Simulation summary

We ran r²SCAN+SOC on TiWB2 (space group Pmc2_1) and found that its energy of formation is -0.81 eV/atom. We ran DFT-r2SCAN on Cs4BeAsP (space group R3m) and found that its energy of formation is -0.54 eV/atom. When Sr2GeNAs (space group P21/m) is calculated with DFT-r2SCAN, the energy of formation is -0.90 eV/atom. We ran DFT-HSE06 on CrB-type YGe (remark: doubtful: it includes the strain energy of another functional's geometry) and found that its energy of formation is -1.00 eV/atom. When Ag4In4Te3Se5 (space group P1) is calculated with DFT-PBEsol, the energy of formation is -0.30 eV/atom. We ran DFT-PBEsol on Ba6SrCa5Mg4 (space group C2/m) and found that its energy of formation is -0.02 eV/atom. When ScTaCr4 (space group F-43m) is calculated with DFT (LDA), the energy of formation is -0.03 eV/atom. We ran SevenNet-l3i5 (machine-learned potential) on In2MnTi2S6 (space group C2/m) and found that its energy of formation is -0.90 eV/atom. When Ti7Cr6 (space group R-3m) is calculated with DFT (LDA) (remark: doubtful: it includes the strain energy of another functional's geometry), the energy of formation is 0.01 eV/atom. When RhNi2Zn3 (space group P4/mmm) is calculated with DFT-PBEsol, the energy of formation is -0.31 eV/atom. When Na2PdH6 (space group Fm-3m) is calculated with DFT-PBEsol, the energy of formation is -0.24 eV/atom. When Hf5ZrS3 (space group R3) is calculated with DFT-r2SCAN, the energy of formation is -1.17 eV/atom. We ran optB88-vdW on Mn16SiGe (space group C2/m) (remark: doubtful: it includes the strain energy of another functional's geometry) and found that its energy of formation is -0.05 eV/atom. We ran GAM on V3Zn3Al (space group P6_3/m) (remark: doubtful: it includes the strain energy of another functional's geometry) and found that its energy of formation is -0.04 eV/atom. We ran DFT-PBEsol on FeAl6Ge2 (space group P-62m) and found that its energy of formation is -0.15 eV/atom. When Nb8Ir (space group Fmmm) is calculated with vdW-DF3-opt1 (remark: doubtful: it includes the strain energy of another functional's geometry), the energy of formation is -0.19 eV/atom. When MoNi2 (space group I4/mmm) is calculated with DFT-r2SCAN, the energy of formation is 0.03 eV/atom. When Au2Ag8In (space group C2/m) is calculated with PET-OMat-S (machine-learned potential), the energy of formation is -0.06 eV/atom. We ran DFT-HSE06 on RuAl5 (space group I4/mcm) and found that its energy of formation is -0.42 eV/atom. When La2Zn3Al6 (space group P-62m) is calculated with PET-OMat-S (machine-learned potential), the energy of formation is -0.38 eV/atom. We ran TM on V5Sn (space group Cmmm) (remark: doubtful: it includes the strain energy of another functional's geometry) and found that its energy of formation is -0.11 eV/atom. We ran SevenNet-l3i5 (machine-learned potential) on RhNi3 (space group I4/mmm) and found that its energy of formation is 0.04 eV/atom. When Mg2TiGeN4 (space group Pmn2_1) is calculated with AM05 (remark: doubtful: it includes the strain energy of another functional's geometry), the energy of formation is -1.01 eV/atom. When Sc2CoSi2 (space group C2/m) is calculated with MS-B86bl (remark: doubtful: it includes the strain energy of another functional's geometry), the energy of formation is -0.79 eV/atom. We ran DFT (LDA) on barium platinate (space group P6_3mc) (remark: doubtful: it includes the strain energy of another functional's geometry) and found that its energy of formation is -1.84 eV/atom. When Zr2PbC MAX phase is calculated with PET-MAD-S 1.6 (machine-learned potential), the energy of formation is -0.82 eV/atom. We ran GAM on Mg4Pd6BiSb (space group C2/m) and found that its energy of formation is -0.56 eV/atom. We ran DFT-r2SCAN on Co3IrAl2Ga2 (space group Pmmm) and found that its energy of formation is -0.44 eV/atom. We ran DFT-r2SCAN on FePt2Au3 (space group Cm) and found that its energy of formation is -0.02 eV/atom. We ran DFT-r2SCAN on VTaC2 (space group C2/m) and found that its energy of formation is -0.64 eV/atom. We ran PET-OMat-S (machine-learned potential) on Zr4Pd2Bi5Sb (space group Fmm2) and found that its energy of formation is -0.35 eV/atom. When Ru2TaNbC3 (space group P-1) is calculated with PET-OMat-S (machine-learned potential), the energy of formation is -0.09 eV/atom.